Calculated properties

Formula  Symmetry  System  Theory  Remark  top zone-centre optical mode [cm⁻¹]
GaAl2B2N5  Cm  +3.6% shear strain between [001] and [010]  DFT (r2SCAN)  without LO-TO splitting  1012
ZrCl4 (zirconium tetrachloride)  I-42m  at p = 8 GPa  r²SCAN+D3(BJ)  without LO-TO splitting  441
Na2BaSrSb2  P-4m2  -  r²SCAN+D3(BJ)  without LO-TO splitting  165
Al2In3P5  I-4m2  -  DFT (PBEsol)  without LO-TO splitting  422
PtAu5  P4/mmm  -  DFT (PBEsol)  without LO-TO splitting  165
InGa5P3Bi3  P3m1  -  PET-OMat-S (machine-learned potential)  without LO-TO splitting  319
CoCu7  Fm-3m  -  hybrid DFT (HSE06)  not the ground state; doubtful; without LO-TO splitting  247
C15 Ir2La  -  -  DFT (r2SCAN)  without LO-TO splitting  188